First-principles data

zinc-blende BP (F-43m), -2.4% biaxial strain in the (001) plane / LDA / hole mass (harmonic mean over directions) 0.277 m_e
SiS2 (P3_221) / LDA (remark: doubtful) / hole mass (harmonic mean over directions) 2.374 m_e
cubic BaCl2 (Fm-3m), at 2 GPa / PBEsol+D3 / hole mass (harmonic mean over directions) 1.008 m_e
T2-MgAl2C2 (P-3m1) / PBEsol / hole mass (harmonic mean over directions) 0.607 m_e / shear modulus (Hill average) 94.98 GPa / Young's modulus (Hill average) 231.9 GPa / elastic constant C11 337.9 GPa / elastic constant C12 90.09 GPa